DFT results

We ran r2SCAN on HSE06 geometries on the C-Ta pair (C_{O}–Ta_{Hf}) in monoclinic hafnium oxide (charge 0, spin 1/2, on the O site with 4 Hf at a mean 2.20 Å, about C1 symmetry, nucleus: C with 1 Ta at 2.03 Å and 3 Hf at 2.25 to 2.34 Å, part of the defect and with the most spin) (remark: this charge is never the stable one) and found that its spin-up minus spin-down electron count in the atom's Voronoi cell is 0.680 electrons.

When Mo on Si's site in 4H-SiC in P63mc (4H polytype, charge 0, spin 1, on the quasi-cubic site of Si, about C3v symmetry, nucleus: C with 4 Si at 1.88 to 1.89 Å, 4.35 Å from the atom with the most spin, mean of 6 alike) is calculated with r2SCAN on HSE06 geometries, the spin-up minus spin-down electron count in the atom's Voronoi cell is 0.004 electrons.